Calculated properties

1. Ga2Ba2O5 [Pbca, orthorhombic]: r2SCAN BTE-calculated b-direction phonon thermal conductivity κph at 300 K in r2SCAN 1.27 W/mK, c-axis lattice thermal conductivity at 300 K from the Boltzmann transport equation with r2SCAN 1.71 W/mK, Λ at κ_cum/κL = 0.5 (r2SCAN phonon BTE, 300 K) 26.0 nm, r2SCAN-BTE orientationally averaged lattice thermal conductivity at 300 K in the isotopically pure limit 1.71 W/mK, four-phonon (4ph) share of scattering among the phonons responsible for heat transport at 300 K from the Peierls–Boltzmann equation in r2SCAN 10.9 %